Simulation summary

According to HSE06 on r2SCAN+rVV10 geometries, Lu-substituted wurtzite AlN (41.7% cation-site substitution) (unstressed, one Al28Lu20N48 SQS, +P to −P along the lowest unconstrained path located, 48 f.u. switched) has a calculated electronic band gap (at the transition state) of 3.67 eV. At the DFT-PBEsol level, an isolated Rh adatom on Rh(111) with 0.25 ML of Bi substituted into the surface layer (remark: the added element's arrangement is assumed) shows an energy change on exchange with a surface atom of -1.599 eV. According to hybrid DFT (HSE06), Cr on Si's site in β-Si3N4 in P63/m (net spin 2 μB at charge 0 and 3 μB at charge -1) (remark: from an extrapolated curve; such barriers missed their lab check, and real ones can be far lower) has a classical electron capture barrier at charge 0 from the configuration coordinate diagram of 1.68 eV and an Eb,p (classical, CC diagram, q = -1 before capture) of 0.89 eV. At the PBE0-D3(BJ)//ωB97X-D3(BJ) level, the gas-phase dissociative electron attachment e⁻ + BCl(OtBu) → B(OtBu) + Cl⁻ (remark: not checked against measurements) shows a thermochemical threshold at 0 K of -0.14 eV. According to ωB97M-V//ωB97X-D3(BJ), the gas-phase dissociative electron attachment e⁻ + triaz → CH3CHNNNCH(CH3)2⁻ + CH3 (parent molecule: the neutral radical of the 1,3-diisopropyltriazenido ligand) (remark: not checked against measurements) has a thermochemical threshold at 0 K of 1.02 eV. According to transition-state theory on HSE06-D3(BJ)//r2SCAN+rVV10, the reaction PCl3 → PCl2* + Cl* (opening one of the surface's Si-Si bonds) on H-terminated Si(110) (one H per top-layer Si atom) (surface cell area 1.25 nm², p = 10 Pa) (remark: r2SCAN+rVV10 missed its lab check on sticking probabilities; the product can fall back, so it assumes a further step that takes 1 s; with estimated vibrations) has a log10 of the net rate per site in s⁻¹ at 150 °C, for this reaction in the absence of competing ones of -25.2, a log10 of the net rate per site in s⁻¹ at 250 °C, for this reaction in the absence of competing ones of -20.3, a log10 of the net rate per site in s⁻¹ at 350 °C, for this reaction in the absence of competing ones of -17.0 and a log10 of the net rate per site in s⁻¹ at 450 °C, for this reaction in the absence of competing ones of -14.6. According to DFT (r2SCAN), an O atom (bonded to 2 Ga and 2 Zn at 1.94 to 2.10 Å) in amorphous In-Ga-Zn oxide (In:Ga:Zn = 1:3:2) (defect-free, quenched sample 3) (remark: such values missed their lab check; a learned potential made the glass) has a C_Q(¹⁷O) of 3.06 MHz and an asymmetry ηQ of the quadrupole coupling tensor of 0.82. According to HSE06 on r2SCAN geometries, an In atom (bonded to 5 O; 2.81 Å from the defect) at an O vacancy holding one H (charge -1; as H on metal; the missing O was bonded to 3 In and 1 Ga; nearest metals Zn at 1.4 Å, In at 1.8 Å, In at 2.3 Å, Ga at 3.0 Å and Ga at 3.5 Å) in low-density amorphous InGaZnO4 (5.53 g/cm³) (remark: such values missed their lab check, which had only other elements; a learned potential made the glass; metals trap two of the electrons, and in HSE06 such forms are almost never as stable as charge +1; includes a lasting rearrangement of the glass; the sign means little, as η is near 1) has a ¹¹⁵In C_Q of -205 MHz.